r²SCAN predicts that Ga₁₃C₂ (R3̄m) has a DOS near EF (about ±0.4 eV) of 0.287 states/eV per atom, a VRH shear modulus G of 36.02 GPa, an E_VRH of 93.27 GPa, a C11 of 120.8 GPa, a C12 of 51.15 GPa and a C13 of 49.23 GPa.

HSE06 predicts that a Zr₅In(010) slab (Cmmm) (6.8 Å film) has a DOS near EF (about ±0.2 eV) of 1.542 states/eV per atom.

r²SCAN gives Nb₄InC₂Se (P6̄m2) a DOS near EF (about ±0.2 eV) of 0.397 states/eV per atom.

LDA predicts that wurtz-stannite Cu₂ZnSiS₄ has a computed widest DOS gap near the Fermi level EF of 1.278 eV and a computed E_gap (HOMO-LUMO) of 1.278 eV. In experiments on it, the band gap is 3.25 eV (orthorhombic, wurtzite-derived).

r²SCAN predicts that the (100) surface of Na2AgCl3 (Immm) (7.9 Å film) has a surface energy γ of 0.38 J/m².

PBEsol+D3(BJ) gives a Ca₃Ag₃As₂Sb(101̄0) slab (P6̄2m) (18.7 Å film) (remark: doubtful: it includes the strain energy of another functional's geometry) a surface energy γ of 1.39 J/m².

HSE06 gives Pt₅Cu₆Zn (Immm) a computed band gap of 0.00 eV.

r²SCAN+SOC predicts that a NbCu₂Zn₃(110) slab (P4/mmm) (6.0 Å film) (remark: doubtful) has a DOS near EF (about ±0.2 eV) of 0.666 states/eV per atom.

r²SCAN+D3(BJ) predicts that the neutral Zn vacancy (V_{Zn}) (12-fold site) in ScCu₂Zn₁₀ (P1̄) (26-atom cell, from the pure elements) (remark: doubtful: it includes the strain energy of another functional's geometry) has a formation enthalpy of 1.34 eV.

HSE06 predicts that neutral antisite C on the N sublattice (C_{N}) in Nb₂CN (P6̄m2) (32-atom cell, from the pure elements) (remark: doubtful: it includes the strain energy of another functional's geometry) has a formation enthalpy of 1.40 eV.

GGA-PBEsol gives the neutral Se vacancy (V_{Se}) (next to 4 Zn) in Hg₃Zn₅S₅Se₃ (P3m1) (48-atom cell) a computed E_gap (HOMO-LUMO) of 0.074 eV.

HSE06 predicts that LaAg₂Al₂ (Cmme) has a DOS near EF (about ±0.4 eV) of 0.482 states/eV per atom.